First-principles data

At the r2SCAN on r2SCAN+rVV10 geometries level, a free-standing (001) film of 6 cation layers cut from monoclinic (P21/c) Hf0.5Zr0.5O2 (Hf and Zr in alternate planes, 2×1 cell, bare, doped with 1 Be for Hf and 1 O vacancy per 53 Å² cell, dopants in the outermost cation layer at the face with the lower vacuum level before doping) (remark: not checked against measurements) shows a solution energy (taking up wurtzite BeO and giving off monoclinic HfO2) of 0.511 eV per Be and a change on doping in the vacuum-level step (face with the higher vacuum level before doping minus face with the lower vacuum level before doping) of 0.23 eV.